Calculated properties

Task: estimate the DFT-r2SCAN result for O6 Pb1 Pt2 Sr1 (P2₁/m).
Answer: calculated band gap 1.70 eV

Q: What does r2SCAN+rVV10 give for H2 K2 S1 Se1(010) surface (Pm)?
A: The surface energy is 0.29 J/m2.

Q: What does r2SCAN+U give for Cu1 F6 Na3 (R3̄)?
A: The density is 3.34 g/cm³ and the energy above competing phases is 16 meV/atom.

Q: What does r2SCAN+rVV10 give for ordered Sr₀.₅Ca₀.₅BeO₂ (I4̄)?
A: The density is 4.10 g/cm³, the energy above competing phases is 194 meV/atom and the cohesive energy is 5.82 eV/atom.

Task: estimate the r2SCAN+rVV10 result for Bi1 In15 Mn1 Sb32 Sn8 Zn7 (P1).
Answer: volume 33.2 Å³/atom

Q: What does DFT-r2SCAN give for SrPd2As2 (P4/nmm)?
A: The shear modulus is 30 GPa and the Young's modulus is 82 GPa.

Task: estimate the r2SCAN+U result for NiRh3O8 (Fmmm).
Answer: volume 10.2 Å³/atom

Task: estimate the DFT-PBEsol result for Bi2 Mg4 O9 (P3̄c1).
Answer: shear modulus 71 GPa and Young's modulus 180 GPa

Q: What does DFT-r2SCAN give for Zr12C8S5 (R3m)?
A: The energy of formation is -1.33 eV/atom.

Task: estimate the DFT-r2SCAN result for LaIr2Si2 (P4/nmm).
Answer: density 10.93 g/cm³, energy above competing phases 23 meV/atom, cohesive energy 6.61 eV/atom and states at Fermi level 0.54 per eV per atom

Task: estimate the DFT-r2SCAN result for KTaMoO6 (Cc).
Answer: volume 16.1 Å³/atom

Task: estimate the r2SCAN+rVV10 result for As2 Ca6 Cd2 S5(101̄7) surface (R3̄m) (remark: perhaps lowered by a distortion).
Answer: surface energy 0.88 J/m2

Task: estimate the DFT-r2SCAN result for Na6Ca4(O2)(SO4)6 (P1).
Answer: density 2.82 g/cm³ and cohesive energy 4.67 eV/atom

Task: estimate the r2SCAN+rVV10 result for CsCu8 (P-3m1).
Answer: energy of formation 0.09 eV/atom

Task: estimate the r2SCAN+U+rVV10 result for MgNi2F6 (P-31m).
Answer: bulk modulus 113 GPa

Task: estimate the r2SCAN+rVV10 result for the (101) surface of RbZnAlF6 (Imma).
Answer: semilocal ionisation energy 7.79 eV and semilocal electron affinity 2.21 eV

Task: estimate the DFT-r2SCAN result for Y3GeTe2 (I4/mmm).
Answer: calculated band gap 0.00 eV

Task: estimate the DFT-r2SCAN result for Cu13 Nb6 O36 Ta6 (C2/m) (remark: the magnetic order is undecided).
Answer: largest atomic moment 0.07 μB, magnetisation 0.01 T and size of the spin polarisation at Fermi level 87 %

Q: What does the study of doping limits (r2SCAN, against HSE06's band edges) give for Al1 N2 Nb1 (P6₃/mmc)?
A: The n-type doping limit below the conduction-band bottom is 0.32 eV.

Task: estimate the DFT-r2SCAN result for Na13 Nb4 O17 (P1̄).
Answer: shear modulus 49 GPa and Young's modulus 121 GPa

Task: estimate the DFT-r2SCAN result for O6 Os1 Ti2 (Pmma).
Answer: density 6.67 g/cm³, energy above competing phases 32 meV/atom, cohesive energy 6.37 eV/atom and states at Fermi level 0.21 per eV per atom

Task: estimate the DFT-HSE06 result for Zn4In3GaAs4Te4 (Cm).
Answer: calculated band gap 1.31 eV

Q: What does r2SCAN+U give for Cu1 La1 O6 Sr1 Ti1 (Pmma)?
A: The energy of formation is -2.89 eV/atom.

Task: estimate the r2SCAN+D4 result for Cd2SF2 (Cc).
Answer: density 5.47 g/cm³ and energy above competing phases 111 meV/atom